Calculated properties

Compound & Case & Functional & Saddle-point distance R(H···C) of the bond formed in the reaction [Å] & Saddle-point distance R(Al···O) of the bond formed in the reaction [Å] & TS bond length of the scissile O-H bond [Å] & TS bond length of the scissile Al-C bond [Å] & Saddle-point imaginary-mode frequency (lower bound) [cm⁻¹] \\
\hline
hydroxylated monoclinic HfO$_{2}$($\bar{1}$11), with 2.3 terminal OH and 2.3 bridging OH per nm² & reaction O-AlEt2* + H2O → O-AlEt(OH)* + C2H6 (co-reactant's ligand exchange; following O-H* + AlEt3 → O-AlEt2* + C2H6; the grafted Al is bonded to one O and one OH of the surface), 1.31 nm² supercell & r2SCAN+rVV10 & 1.37 & 3.06 & 1.26 & 2.14 & 947 \\
α-cristobalite SiO2(101) with 4.9 single silanols per nm² & reaction Ge-O-H* + AlMe3 → Ge-O-AlMe2* + CH4 (next cycle's ligand exchange; following O-H* + GeCl4 → O-GeCl3* + HCl and then O-GeCl3* + H2O → O-GeCl2(OH)* + HCl and then O-GeCl2(OH)* + H2O → O-GeCl(OH)2* + HCl and then O-GeCl(OH)2* + H2O → O-Ge(OH)3* + HCl; the grafted Ge is bonded to one O of the surface), 1.63 nm² cell & r2SCAN+rVV10 & 1.56 & 1.92 & 1.14 & 2.08 & 881 \\